Computed values

We ran r2SCAN meta-GGA on zinc at the copper position in VAu₆Cu (space group Pmmm, no. 47) (1 in 4) (remark: doubtful: the cells may be in different spin or electronic states, so their differences needn't come from the stated change) and found that its density of states within about 0.4 eV of the Fermi level is 0.566 states/eV per atom.

We ran HSE12 on the (110) surface of YScAgCu (space group F-43m) (7.2 Å film) and found that its density of states within about 0.2 eV of the Fermi level is 0.592 states/eV per atom.

We ran r²SCAN+D3(BJ) on potassium at the strontium position in SrO₂ (strontium peroxide) (space group Cmcm, no. 63) (1 in 12) and found that its substitution energy is 4.08 eV.

We ran r²SCAN+SOC on the Hf₆PtSe₂ (101̄0) surface (space group P6̄2m, no. 189) (19.2 Å film) and found that its work function is 3.81 eV.

When La₂SiGe (space group P2₁/m, no. 11) is calculated with HSE03, the computed band gap is 0.00 eV.

We ran DFT (PBEsol) on arsenic at the tellurium position in LaCuOTe (lanthanum copper oxytelluride) (space group P4/nmm, no. 129) (1 in 8) and found that its substitution energy is 0.38 eV.

When IrCo5Ni (space group I4mm) is calculated with r2SCAN meta-GGA, the density of states within about 0.2 eV of the Fermi level is 0.868 states/eV per atom, the spin polarisation near the Fermi level is -51.36 % and the largest spin moment on one atom is 2.002 μB.

When the Sc₂As (101̄0) surface (space group P6̄2m, no. 189) (6.3 Å film) is calculated with r²SCAN+rVV10 (remark: doubtful: it includes the strain energy of another functional's geometry), the surface energy is 1.31 J/m2.

We ran DFT (PBEsol) on SnPt2STe4Se (space group Cm) and found that its lattice constant a is 20.53 Å, its lattice constant b is 3.978 Å, its density is 8.537 g/cm³, its mean distance to the nearest neighbour is 2.596 Å, its β of the conventional cell is 90.99 ° and its mean distance from Pt to its 6 nearest neighbours is 2.615 Å.

When a neutral scandium vacancy defect (site 2 of 2) in Sc₂In₃N₅ (space group R3m, no. 160) (30-atom cell) is calculated with HSE06 hybrid DFT, the net spin moment of the cell is 3 μB and the largest spin moment on one atom is 0.593 μB.

When Zr₈ZnO₉ (space group P1, no. 1) (close pair) is calculated with r2SCAN meta-GGA, the shortest distance between the two Zn atoms is 2.430 Å.

When TeP2O6F2 (space group P-3) is calculated with HSE06+D3 (remark: doubtful: two programs disagree under rev-vdW-DF2), the lattice constant c is 6.813 Å.

We ran r2SCAN meta-GGA on U₃Fe₂Si₇ (space group P2/m, no. 10) (remark: doubtful) and found that its density of states within about 0.4 eV of the Fermi level is 0.820 states/eV per atom, its spin polarisation near the Fermi level is 51.68 % and its largest spin moment on one atom is 2.167 μB.

We ran r2SCAN meta-GGA on Co₇PdMn₄Ga₄ (space group Fd3̄m, no. 227) (far pair) and found that its density of states within about 0.4 eV of the Fermi level is 0.641 states/eV per atom, its spin polarisation near the Fermi level is 6.77 %, its net spin moment of the cell is 36.83 μB and its largest spin moment on one atom is 3.308 μB.

When a sheet of HfZrTiTe6 (space group Cm) (1 layer) is calculated with HSE06+D3(BJ), the work function is 4.83 eV.

We ran vdW-DF2 on Ti (titanium) (space group P6/mmm, no. 191) and found that its density of states within about 0.4 eV of the Fermi level is 1.256 states/eV per atom.

We ran DFT (PBEsol) on Ga₂Al₂PAs₃ (space group Pmm2, no. 25) (remark: doubtful) and found that its mean electron mass is 0.16 m_e.

When a neutral iridium vacancy defect (next to 8 Al, 5 Ir and 1 Pt) in Ir₃PtAl₄ (space group P4/mmm, no. 123) (32-atom cell) is calculated with r2SCAN meta-GGA, the mean outward shift of the defect site's first shell of neighbours is -0.050 Å and the largest shift of a host atom is 0.239 Å.

When the Pt₂CuIn₄ (112̄0) surface (space group R3̄m, no. 166) (6.4 Å film) is calculated with r2SCAN meta-GGA, the surface energy is 0.94 J/m2.

When a neutral indium vacancy defect in BaAg₃In₄ (space group P4/mmm, no. 123) (32-atom cell, from the pure elements) is calculated with r²SCAN+SOC (remark: doubtful: it includes the strain energy of another functional's geometry), the defect formation energy is 1.15 eV.

We ran HSE06 hybrid DFT on Zr₃TiVGe₃ (space group P3̄1m, no. 162) and found that its density of states within about 0.4 eV of the Fermi level is 0.368 states/eV per atom.

We ran PET-OMat-S (machine-learned potential) on a neutral gold vacancy defect (site 4 of 5) in Au₅GaSn₄ (space group P1, no. 1) (30-atom cell, from the pure elements) and found that its defect formation energy is 0.47 eV.

When Pd₃Te₄ (space group C2/m, no. 12) is calculated with MS-PBEl, the density of states within about 0.4 eV of the Fermi level is 0.506 states/eV per atom.

When Nb₆MoCr (space group I4/mmm, no. 139) is calculated with DFT (PBEsol), the lattice constant a is 4.505 Å, the lattice constant c is 12.93 Å, the density is 8.926 g/cm³, the mean distance to the nearest neighbour is 2.747 Å and the shortest distance between two atoms is 2.730 Å.